Formula; Case; Functional; Remark; gas-phase electronic contribution to ΔG‡ at 25 °C [kJ mol⁻¹]; Implicit solvation contribution to the free energy barrier at 25 °C [kJ mol⁻¹]; ZPE correction to the activation free energy at 25 °C [kJ mol⁻¹]; Thermal enthalpy term ΔH‡_therm of the Gibbs energy of activation at 25 °C [kJ mol⁻¹]; Entropic contribution (−TΔS‡) to the Gibbs free energy of activation at 25 °C [kJ mol⁻¹]
the aqueous cleavage of the Y-O bond of Y(OH)F(H2O)-OY(OH)2(H2O) (a cluster model of Y2O3) by HF with H3O⁺; 3 further explicit waters, etchant at 1 mol/L, its parts already together, a path on which the metal first binds the new group; ωB97M-V/SMD//B3LYP-D4; "this method missed its lab check; the metal has fewer neighbors than in many solids, so may react far more easily than its film; the metal may hold too few waters; ωB97M-V's barriers on metals are below measured ones; forms with a further bridge, which can be much lower, were left out"; 109.9; -64.5; -1.1; -4.1; 6.1
cleavage of the Si–Ge bond by HF in water for the SiF3-Ge(SiH3)3 cluster model of SiGe; 3 further explicit waters, etchant at 1 mol/L, associative path; ωB97M-V/SMD//B3LYP-D4; "this method missed its lab check; B3LYP-D4 and ωB97M-V disagree, so the saddle may be misplaced; ωB97M-V's barriers for Ge and SiGe are far above those from measured etch rates"; 57.5; -48.4; 4.4; 2.2; 46.8
F⁻-mediated splitting of Ge(OH)3-OGe(OH)3 (GeO2 model cluster) at its Ge–O bond under aqueous conditions; 2 further explicit waters, etchant at 1 mol/L, associative path; ωB97M-V/SMD//B3LYP-D4; this method missed its lab check; 64.9; -4.3; -3.5; -1.5; 2.1
acidic Si-O hydrolysis of SiF3-OTi(OH)3 (Ti silicate cluster) with H3O⁺(aq); 3 further explicit waters, etchant at 1 mol/L, associative path; ωB97M-V/SMD//B3LYP-D4; "this method missed its lab check; the metal has fewer neighbors than in many solids, so may react far more easily than its film; the metal may hold too few waters; forms with a further bridge, which can be much lower, were left out"; 110.7; -66.4; -5.3; 0.4; -2.6
the aqueous cleavage of the Si-Ge bond of SiF3-Ge(GeH3)3 (a cluster model of SiGe) by water; 3 further explicit waters, in pure water, associative path; ωB97M-V/SMD//B3LYP-D4; "this method missed its lab check; ωB97M-V's barriers for Ge and SiGe are far above those from measured etch rates"; 83.6; -59.5; 3.2; -2.0; 49.9
H3O⁺-assisted hydrolysis of Si(OSiH3)(OH)2–OSiH3 (a cluster mimicking SiO2) at the Si–O bond in water; 6 further explicit waters, etchant at 1 mol/L, associative path; ωB97M-V/SMD//B3LYP-D4; "this method missed its lab check; probably too high, as the hydronium must stay beside the bond"; -20.0; 24.4; 9.8; -4.9; 69.2
aqueous PAA + HF oxidation of the Si–Ge bond of Si(GeH3)2(OH)–GeH3, a SiGe cluster model; 3 further explicit waters, etchant at 1 mol/L, its parts already together, multistep oxidation; ωB97M-V/SMD//B3LYP-D4; "this method missed its lab check; ωB97M-V's barriers for Ge and SiGe are far above those from measured etch rates"; 12.4; 13.2; -0.1; -1.9; 61.6
Si(OH)3-Si(SiH3)2GeH3 SiGe cluster model with its Si-Si bond oxidized by HO2⁻ in aqueous solution; 3 further explicit waters, etchant at 1 mol/L, multistep oxidation; ωB97M-V/SMD//B3LYP-D4; this method missed its lab check; 24.0; 18.4; -4.3; -0.9; 2.8
aqueous cleavage of the Ge-O bond of GeF3-OSi(OH)3 (a cluster model of a silicate of Ge) by water; 3 further explicit waters, in pure water, associative path; ωB97M-V/SMD//B3LYP-D4; this method missed its lab check; 36.1; 15.4; -3.1; -3.3; 5.6
reaction SiF3-OZr(OH)3 + H2O assisted by H3PO4 (aqueous Si–O cleavage, Zr silicate cluster model); 3 further explicit waters, etchant at 1 mol/L, associative path; ωB97M-V/SMD//B3LYP-D4; "this method missed its lab check; the metal has fewer neighbors than in many solids, so may react far more easily than its film; the metal may hold too few waters; forms with a further bridge, which can be much lower, were left out"; -130.4; 175.4; -3.1; -1.2; 2.0
reaction of the HF2⁻ anion with Si(OH)F2–OSiH3 (model compound for SiO2) that cleaves the Si–O linkage in water; 6 further explicit waters, etchant at 1 mol/L, associative path; ωB97M-V/SMD//B3LYP-D4; this method missed its lab check; -2.1; -27.8; 4.2; -0.4; 55.2
HF2⁻-induced rupture of the Si–C bond of SiF3-C(SiH3)3 (a molecular model of SiC or SiCO) in aqueous media; 3 further explicit waters, etchant at 1 mol/L, associative path; ωB97M-V/SMD//B3LYP-D4; "this method missed its lab check; rough, as its top isn't a saddle"; 184.0; -94.5; -5.7; -0.1; -1.9
reaction of the HF2⁻ anion with SiF3–OSiH3 (model compound for SiO2) that cleaves the Si–O linkage in water; 3 further explicit waters, etchant at 1 mol/L, associative path; ωB97M-V/SMD//B3LYP-D4; this method missed its lab check; 4.0; 27.1; -2.4; 1.1; -3.9
Si-N bond-breaking reaction in wet etching of silicon nitride (modeled as a Si(NH2)(OH)2-N(SiH3)2 cluster) by aqueous HF2⁻ with NH4⁺; 3 further explicit waters, etchant at 1 mol/L, its parts already together, associative path; ωB97M-V/SMD//B3LYP-D4; "this method missed its lab check; probably overstates the barrier, as another protonated group would leave first; ωB97M-V's Si-N barriers are far below those from measured etch rates"; 16.4; 19.7; -3.0; -1.4; 2.2
aqueous-phase H2O2 oxidation of the Si(SiH3)(OH)2-SiH3 cluster model of Si at its Si-Si bond; 1 further explicit water, etchant at 1 mol/L, multistep oxidation; ωB97M-V/SMD//B3LYP-D4; this method missed its lab check; 47.9; -1.2; 4.0; -5.3; 60.1
reaction of the NH2O⁻ anion with Si(GeH3)2(OH)–GeH3 (model compound for SiGe) that cleaves the Si–Ge linkage in water; 3 further explicit waters, etchant at 1 mol/L, associative path; ωB97M-V/SMD//B3LYP-D4; "this method missed its lab check; ωB97M-V's barriers for Ge and SiGe are far above those from measured etch rates"; 14.7; 20.7; -1.8; -3.9; 10.4
wet-chemical scission of the hafnium silicate model compound SiF3–OHf(OH)3 at its Si–O linkage by F⁻ in aqueous medium; 3 further explicit waters, etchant at 1 mol/L, associative path; ωB97M-V/SMD//B3LYP-D4; "this method missed its lab check; the metal has fewer neighbors than in many solids, so may react far more easily than its film; the metal may hold too few waters; forms with a further bridge, which can be much lower, were left out"; 61.3; -2.5; -17.6; -2.3; 3.8
water-induced Si–Ge bond scission in aqueous SiF3-Ge(SiH3)3 (a molecular model of SiGe); 3 further explicit waters, in pure water, associative path; ωB97M-V/SMD//B3LYP-D4; "this method missed its lab check; ωB97M-V's barriers for Ge and SiGe are far above those from measured etch rates"; 108.3; -106.0; 4.6; -2.3; 49.9
Ge–H bond cleavage in GeF3-H by F⁻ in aqueous solution; 3 further explicit waters, etchant at 1 mol/L, associative path; ωB97M-V/SMD//B3LYP-D4; "this method missed its lab check; ωB97M-V's barriers for Ge and SiGe are far above those from measured etch rates"; 165.3; -66.7; -6.8; -4.5; 10.6
the aqueous cleavage of the Si-O bond of Si(CH2Cl)(CH3)2-OSiH3 (a cluster model of a silylated oxide or low-k film) by OH⁻; 3 further explicit waters, etchant at 1 mol/L, associative path; ωB97M-V/SMD//B3LYP-D4; this method missed its lab check; -76.2; 70.3; 11.4; -3.1; 61.2
the aqueous cleavage of the Si-N bond of Si(NH2)3-N(SiH3)2 (a cluster model of silicon nitride) by HCl; 3 further explicit waters, etchant at 1 mol/L, its parts already together, direct path with no adduct; ωB97M-V/SMD//B3LYP-D4; "this method missed its lab check; another of the molecules may react from a side branch more easily; ωB97M-V's Si-N barriers are far below those from measured etch rates"; 46.2; 39.7; -5.9; -0.1; 2.4
H3O⁺-assisted hydrolysis of InCl2(H2O)–OIn(OH)2(H2O) (a cluster mimicking In2O3) at the In–O bond in water; 3 further explicit waters, etchant at 1 mol/L, hydrolysis; ωB97M-V/SMD//B3LYP-D4; "this method missed its lab check; the metal has fewer neighbors than in many solids, so may react far more easily than its film; the metal may hold too few waters; ωB97M-V's barriers on metals are below measured ones; forms with a further bridge, which can be much lower, were left out"; 26.1; 21.3; -8.3; -3.5; 6.7
HF2⁻ attack on the Ge-Ge bond of Ge(OGeH3)2(GeH3)-GeH3 in aqueous solution (cluster model of native-oxide-covered germanium); 3 further explicit waters, etchant at 1 mol/L, direct path with no adduct; ωB97M-V/SMD//B3LYP-D4; "this method missed its lab check; ωB97M-V's barriers for Ge and SiGe are far above those from measured etch rates"; -2.8; 58.6; 1.6; -1.2; 58.6
the aqueous cleavage of the Si-Br bond of Si(SiH3)3-Br (a cluster model of silicon after a halogen's etch) by acid hydrolysis with H3O⁺; 2 further explicit waters, etchant at 1 mol/L, associative path; ωB97M-V/SMD//B3LYP-D4; "this method missed its lab check; rough, as its top isn't a saddle; probably too high, as the hydronium must stay beside the bond"; 31.6; -17.5; 11.0; 0.3; 50.5